According to LDA, the (110) face of PtFeTi2Sb2 [I-42d, #122] (film thickness 8.5 Å) (remark: doubtful: it includes the strain energy of another functional's geometry) has a γ_surf of 1.94 J m⁻².
According to rev-vdW-DF2, the (10-10) face of ScS [P63/mmc, #194] (film thickness 9.2 Å) (remark: doubtful: it includes the strain energy of another functional's geometry) has a γ_surf of 1.15 J m⁻².